Calculated properties

tetragonal Sr₂Pt₄CuAs₃ (P4̄m2) by r²SCAN -> Pt 5d electron count per atom (filled states) 9.0, DOS-weighted average of E − EF over occupied Pt 5d states -3.57 eV, Cu 3d electron count per atom (filled states) 9.8, DOS-weighted average of E − EF over occupied Cu 3d states -2.56 eV, As 4s electron count per atom (filled states) 1.7, DOS-weighted average of E − EF over occupied As 4s states -11.97 eV